crystal	space group	system	functional	remark	near-Fermi-level density of states (DOS, window half-width ≈ 0.4 eV) [states/eV per atom]
TaNbWCo₉	C2	-	PBEsol	doubtful: it relaxed to a cell whose proportions differ from the given one's by over 8%	0.934
AuCu6Sn5	Pm	Ge substituting for Sn (site 4 of 5), 1 in 10	HSE06	-	0.271
2H-niobium disulphide	-	Au-for-Nb substitution (Au_Nb), on 1 of 8 sublattice sites	GFN1-xTB (tight binding)	doubtful: it relaxed to a cell whose proportions differ from the given one's by over 8%	0.756
NiCu3	P4/mmm	neutral O interstitial, 32-atom cell	r²SCAN+rVV10	-	0.657